[HSE06 ΔSCF on r²SCAN geometries] low-density non-crystalline InGaZnO4 (mass density 4.75 g/cm³), Zn atom (neighbours O at 1.92 and 1.94 Å; H at 1.53 Å; nearest metal Zn at 2.87 Å; 1.53 Å from the defect) at an O vacancy holding one H (charge -1; as H on metal; the missing O was bonded to 2 In and 1 Zn; nearest metals In at 1.4 Å, In at 2.4 Å, Zn at 2.6 Å, Ga at 3.1 Å and In at 3.7 Å) (remark: not checked against measurements; a learned potential made the glass; metals trap two of the electrons, and in HSE06 such forms are almost never as stable as charge +1; without the cell's charged background, about 0.2 eV higher per unit of positive charge): core-level Zn 2p binding-energy shift (relative to its element's mean in the defect-free film) = -0.84 eV
[r²SCAN on r²SCAN+rVV10 geometries] a free-standing (001) film of 6 cation layers cut from polar orthorhombic (Pca21) ZrO2, polar axis c, at +3% biaxial strain, with 1 × (OH⁻ added on the positive face and H⁺ added on the negative face) per 28 Å² cell (remark: not checked against measurements): energy of the equally strained crystal that it was cut from relative to the bulk monoclinic (P21/c) phase without strain = 112.7 meV per cation
[PBEsol (partly with r²SCAN force constants) + T-matrix and Boltzmann transport] wurtzite GaN [P63mc], Ti on Ga's site, charge +1, no free-carrier scattering, 1e20 defects/cm³, averaged over directions (remark: the same calculation in r2SCAN missed its lab check on dopants that give free carriers; the defect's scattering is probably a little low; from a small supercell, whose images affect the defect strongly): lattice thermal conductivity at 300 K (free paths limited by boundaries to 20 nm) = 18.3 W/(m K), lattice thermal conductivity at 300 K (free paths limited by boundaries to 100 nm) = 46.4 W/(m K), lattice thermal conductivity at 300 K (free paths limited by boundaries to 1000 nm) = 98.9 W/(m K)
[HSE06 ΔSCF on r²SCAN+rVV10 geometries] amorphous Al2O3 bearing 7.2 OH groups per square nanometer, O atom (bonded to H and C, and to Al of the surface) of intact adsorbed MeOH, coverage 0.90 per nm² (remark: one small patch, and a learned potential made the glass; the surface is metastable, as it has a lower form): core-level O 1s binding energy (from the vacuum level of the adsorbate-free surface, calibrated to one measured line) = 539.92 eV, core-level O 1s binding-energy shift (relative to the substrate's own line) = 3.93 eV
[r²SCAN with HSE06 band edges] BN [F-43m], Cu on B's site (remark: less sure for a partly filled d or f shell; the host's gap may be too narrow; this method missed its lab check): transition level above valence band (+1/0) = 1.16 eV, transition level below conduction band (+1/0) = 4.63 eV, transition level above valence band (0/-1) = 2.33 eV, transition level below conduction band (0/-1) = 3.46 eV, transition level above valence band (-1/-2) = 3.84 eV, transition level below conduction band (-1/-2) = 1.95 eV
[rev-vdW-DF2] SiF2 adsorbed on Si-terminated hexagonal MoSi2(10-11): shortest bond from adsorbate Si to surface Mo = 2.45 Å, shortest bond from adsorbate Si to surface Si = 2.47 Å, F-Si bond length within the adsorbate = 1.61 Å
[DFT (LDA)] perovskite SrTiO3 supercell of 4 formula units with 2 Ti replaced by Ta and 1 Sr removed, lowest arrangement found, stress-free, space group C2, pseudocubic axes a ≤ b ≤ c, single domain at 0 K and fixed strain (remark: the same calculation in r2SCAN+rVV10 missed its lab check; the cell is polar, so this may be a frozen ferroelectric's response; omits the quantum motion that keeps real SrTiO3 non-polar): permittivity between fields of ±1 MV/cm (along a) = 151, polarization induced by 1 MV/cm (along a) = 13.30 μC/cm², energy density stored at 1 MV/cm (along a) = 5.51 J/cm³
[harmonic transition-state theory on rev-vdW-DF2] SiI2(ads) → SiI(ads) + I(ads) on Si-terminated IrSi(011) (axes b < a < c) (remark: this method missed its lab check on barriers; an adsorbate has partly split): log10 of the backward rate constant in s⁻¹ (300 °C, per site at unit coverages) = 10.2
[r²SCAN-D4//rev-vdW-DF2] bulk solid HgBr2, molecular crystal, space group Cmc21, 2 formula units per primitive cell (remark: the same calculation in rev-vdW-DF2 missed its lab check on differences between like compounds; melting and decomposition are ignored): log10 of the vapor pressure in Pa (25 °C) = -0.7, log10 of the vapor pressure in Pa (75 °C) = 1.2, log10 of the vapor pressure in Pa (125 °C) = 2.7, log10 of the vapor pressure in Pa (175 °C) = 3.8, sublimation temperature at a vapor pressure of 1 Torr = 378 K
[r²SCAN + Boltzmann transport with a constant mean free path] ZrPtGa [P-62c], r2SCAN structure (remark: this method missed its lab check; so anisotropic that a polycrystal's value can lie far from the mean): ordinary weak-field Hall coefficient at 295 K (negative if electron-like) (field along a) = -8.56 ×10⁻¹⁰ m³/C, ordinary weak-field Hall coefficient at 295 K (negative if electron-like) (field along c) = -11.5 ×10⁻¹⁰ m³/C, ordinary weak-field Hall coefficient at 295 K (negative if electron-like) (averaged over directions) = -9.53 ×10⁻¹⁰ m³/C
[r²SCAN+rVV10] Si(100)-(2×1):H,NH2 (one of each per dimer, NH2 at the same end of every dimer in a row), gain peak (mostly the symmetric N-H stretch of NH2 bonded to Si) in the infrared difference spectrum (after less before, reacting groups only, field normal to the surface, 20 cm-1 line width) of the step N-H* + HfCl4 → N-HfCl3* + HCl, 1.2 nm² cell (remark: not checked against measurements; this method's intensities are noisy on Si and Ge, and weak ones by twofold or more; the product may have lower forms): infrared intensity gained (per cell, as that of one line of the same height) = 1.2 km/mol
[r²SCAN+rVV10] (101) face of alpha-cristobalite SiO2 carrying 4.9 hydroxyls per square nanometre as single silanols, C atom (in C10H29N4Ta; bonded to 3 H and N; one of 6 alike) of reacted Ta(NtBu)(NMe2)3 (turned into C10H29N4Ta (with H2 from the slab, on O)), coverage 0.61 per nm² (remark: other products may be lower): shortest bond length C-H = 1.09 Å, longest bond length C-H = 1.10 Å, bond length C-N = 1.45 Å, height above the adsorbate-free surface's top heavy atom = 4.8 Å
[r²SCAN+rVV10] freestanding (-101)-oriented monoclinic HfO2 (P21/c) thin film with a thickness of 8 cation layers, with 3 × (O added as a peroxide) on each face per 35 Å² cell (remark: not checked against measurements): change from the bulk in the spacing between cation layers 1 and 2 (counted from the surface, mean of both faces) = 3.9 %, change from the bulk in the spacing between cation layers 2 and 3 (counted from the surface, mean of both faces) = 1.0 %, change from the bulk in the spacing between cation layers 3 and 4 (counted from the surface, mean of both faces) = 0.2 %, change from the bulk in the spacing between cation layers 4 and 5 (counted from the surface, mean of both faces) = 0.4 %
[CCSD(T)//ωB97X-D3(BJ)] gaseous MoO2(OH), name: hydroxodioxomolybdenum (remark: not checked against measurements): vertical ionization energy = 9.13 eV, adiabatic ionization energy = 8.92 eV, vertical electron affinity = 1.68 eV, adiabatic electron affinity = 1.96 eV, anion vertical detachment energy = 2.00 eV
[hybrid DFT (HSE06)] Si2N2O [Cmc21], C on N's site next to C on N's site, charge +1, spin 1/2, about C1 symmetry, nucleus: Si with 1 O at 1.59 Å, 1 N at 1.70 Å and 2 C at 1.82 to 1.84 Å, 1.82 Å from the atom with the most spin (remark: this charge is never the stable one): net spin on the atom (in its Voronoi cell) = 0.024 electrons, net s spin on the atom (in its PAW sphere) = -0.002 electrons, net p spin on the atom (in its PAW sphere) = -0.006 electrons, net d spin on the atom (in its PAW sphere) = 0.011 electrons
[hybrid DFT (HSE06)] La,Ge-codoped t-Hf0.5Zr0.5O2 (P42/nmc) with 6.25% La and 3.12% Ge on the cation sublattice and 1.56% of O sites vacant for charge compensation, stress-free, one quasi-random Zr15Hf14La2GeO63 cell (remark: not checked against measurements): shortest edge of the pseudocubic cell = 5.111 Å, middle edge of the pseudocubic cell = 5.113 Å, longest edge of the pseudocubic cell = 5.194 Å
[optB88-vdW//r²SCAN+rVV10] bare Ru(0001) surface, reaction [C4H9S]* + CoCp(CO)2 → [C4H9S]Co(C5H5)(CO)* + CO (CoCp(CO)2 = dicarbonyl(cyclopentadienyl)cobalt) at a full inhibitor layer of butanethiol (bound by BuSH → C4H9S* + ½ H2; 5.7 per nm²), less one molecule per cell,, 1.57 nm² cell (remark: not checked against measurements; a spectator ligand has slipped on or left its metal; other bonds change too): reaction energy (from the separated reactants to the separated products) = 0.93 eV
[harmonic transition-state theory on r²SCAN+rVV10//rev-vdW-DF2] the reaction W(CH3)* + H* → W* + CH4* on Si-terminated tetragonal WSi2(112) (remark: the same calculation in rev-vdW-DF2 missed its lab check on barriers; probably too high; only an estimate, as no saddle converged): log10 of the forward rate constant in s⁻¹ (200 °C, per site at unit coverages) = -0.3, log10 of the forward rate constant in s⁻¹ (300 °C, per site at unit coverages) = 2.1, log10 of the forward rate constant in s⁻¹ (400 °C, per site at unit coverages) = 3.9, log10 of the backward rate constant in s⁻¹ (300 °C, per site at unit coverages) = 10.7
[a mean-field microkinetic model on optB88-vdW//rev-vdW-DF2 (worse than guessing on published processes)] thermal ALD of CoSi with CoCp(CO)2 as the cobalt precursor, followed by SiH4 and finally H2, on the Co/Si termination of CoSi(100), doses: 10 Pa for 2 s then 100 Pa for 10 s then 100 Pa for 10 s, with 5 s purges (remark: this model missed its lab check; growth from the precursor alone may be false; the model has no sink for the precursor's carbon, so any that stays limits growth; self-limited growth, off the film's composition, with solid SiC favoured): net Co growth per cycle (300 °C) = 0.97 atoms/nm², net Si growth per cycle (300 °C) = 1.9 atoms/nm²
[HSE06 (partly with r²SCAN force constants) + T-matrix and Boltzmann transport] β-gallia, sulfur replacing oxygen (S_O), threefold (two octahedral Ga neighbors) O site, neutral, 1e20 defects/cm³ (remark: the same calculation in r2SCAN missed its lab check): mean phonon-defect scattering rate from the force-constant change alone (1.5 THz) = 0.49 ns⁻¹, mean phonon-defect scattering rate from the force-constant change alone (2 THz) = 2.7 ns⁻¹, mean phonon-defect scattering rate from the force-constant change alone (3 THz) = 15 ns⁻¹, mean phonon-defect scattering rate from the force-constant change alone (4 THz) = 56 ns⁻¹, mean phonon-defect scattering rate from the force-constant change alone (6 THz) = 50 ns⁻¹
[transition-state theory on rev-vdW-DF2//r²SCAN+rVV10] clean TiN (100) facet, reaction Ru(chd)(CO)3 → C9H7O3Ru* + H* (by C-H scission, on the surface's metal atoms; Ru(chd)(CO)3 = tricarbonyl(1,3-cyclohexadiene)ruthenium) at a full inhibitor layer of acetic acid (bound by AcOH → C2H3O2* + ½ H2; 5.6 per nm²), 1.78 nm² cell, gas at 10 Pa (remark: not checked against measurements; from a constrained structure, not a true saddle; its electronic state is in doubt; with estimated vibrations): log10 of the rate constant of the reaction from the adsorbed state in s⁻¹ (250 °C) = -25.2
[DFT (r2SCAN)] interstitial O2 molecule in a-InZnO with In:Zn = 1:3, at a site beside a void where it rests at charge 0 as a triplet O2 molecule, with O bonded to no metal, and O bonded to Zn at 2.27 Å, Fermi level at the conduction band minimum, against O2 gas (remark: a learned potential made the glass; not checked against measurements, and a related check on crystals missed; without dispersion; one site in one model): formation energy (charge 0) = 0.87 eV, formation energy (charge -1) = 0.28 eV
[r²SCAN ΔSCF on HSE06 geometries] GaN capped with Si3N4 on its polar surfaces, Ga atom (bonded to 3 N at 1.94 to 2.09 Å and 1 Ga at 2.67 Å; 1.8 Å from the defect's centre; 0.7 Å into the GaN from the interface at the Ga face (0001) of GaN) at an N vacancy (charge -1; 1.4 Å into the GaN from the interface at the Ga face (0001) of GaN) in a stack (remark: atoms' shifts narrowly missed their lab check; one small model of the interface): core-level Ga 2p binding-energy shift (relative to the mean line inside the GaN without the defect) = -0.83 eV
[ωB97M-V//ωB97X-D3(BJ)] dissociative electron ionisation of an isolated MoOBr3 molecule giving neutral MoOBr2, Br⁺ and 2 outgoing electrons (remark: not checked against measurements): thermochemical threshold energy at 0 K = 14.25 eV
[hybrid DFT (HSE06)] F occupying the oxygen site in amorphous 1:1:2 In-Ga-Zn oxide, at an O site originally bonded to Ga at 1.90 Å, Zn at 2.08 Å, In at 2.09 Å, Zn at 2.25 Å, Fermi level at the conduction band minimum, against ½F2 and ½O2 (remark: a learned potential made the glass; not checked against measurements; one site in one model; the ion has left its site, so it's more like an interstitial near a neutral vacancy; includes a lasting rearrangement of the glass): formation energy (charge -1) = -0.04 eV
[DFT (r2SCAN)] 2H-tungsten(IV) selenide, interstitial hydrogen atom next to an interstitial hydrogen atom (H_i–H_i), 2H polytype, at the measured lattice, charge 0, Ci but nearly C2h symmetry, local vibrational mode: the 2nd highest of 5, mainly a rattling of the whole H2 molecule: share of the mode's kinetic energy (on one of the defect's two H) = 0.49, share of the mode's kinetic energy (on the other of the defect's two H) = 0.49, angle of the motion from the c axis (for the other of the defect's two H) = 3 degrees
[DFT (PBEsol)] wurtzite BeO [P63mc], interstitial Cl, in the lowest form on its migration path (remark: a rival form or path lies close; not checked against measurements): relaxation volume (charge -1, Fermi level at the valence band top) = 26.9 Å³, relaxation volume (charge -1, Fermi level at the conduction band bottom) = 19.2 Å³
[optB88-vdW//rev-vdW-DF2] Sc(C2H5)Br2* + H* → ScBr2* + C2H6* on Al3Sc(111) (Al/Sc termination) (remark: the same calculation in rev-vdW-DF2 missed its lab check; the saddle is only one stage's, and another may be higher; DFT didn't follow the whole path): activation barrier from the separately adsorbed reactants = 0.77 eV
[DFT (r2SCAN)] SiGe:Sb (F-43m, N_Sb = 8.7×10²⁰ cm⁻³, 3.7% of Si sites), ordered alloy, periodic array of neutral dopants, at the undoped r2SCAN lattice (remark: the same calculation in HSE06 missed its lab check): change from spin-orbit coupling in the optical effective mass (undoped host with as many electrons in rigid bands) = 0.0 %
[transition-state theory on r²SCAN-D4//PBE0-D3(BJ)] the gas-phase reaction SiH2(NHtBu)2 + H2O → SiH(NHtBu)2(OH) + H2 (remark: not checked against measurements; the barrier from the reactants' complex may be much higher): log10 of the rate per molecule in s⁻¹ under 100 Pa of the co-reactant (200 °C) = -10.1, log10 of the rate per molecule in s⁻¹ under 100 Pa of the co-reactant (300 °C) = -8.0, log10 of the rate per molecule in s⁻¹ under 100 Pa of the co-reactant (400 °C) = -6.5
[r²SCAN+rVV10] bare W(110) surface, reaction C3H9Si* + H2O → C3H10Si + OH* at a full inhibitor layer of chlorotrimethylsilane (bound by SiMe3Cl → SiC3H9* + Cl*; 2.0 per nm²), 1.48 nm² cell: H-Si distance at the transition state (a bond that the reaction forms) = 2.91 Å, O-H distance at the transition state (a bond that the reaction breaks) = 1.28 Å, Si-W distance at the transition state (a bond that the reaction breaks, shortest of 3) = 2.59 Å, Si-W distance at the transition state (a bond that the reaction breaks, longest of 3) = 2.86 Å, C-W distance at the transition state (a bond that the reaction breaks, shorter of two) = 2.62 Å, C-W distance at the transition state (a bond that the reaction breaks, longer of two) = 2.70 Å
[CCSD(T)//ωB97X-D3(BJ)] the gas-phase dissociation C2HF5 → CF3CHF + F, parent molecule: pentafluoroethane (remark: not checked against measurements): bond dissociation energy at 0 K = 5.04 eV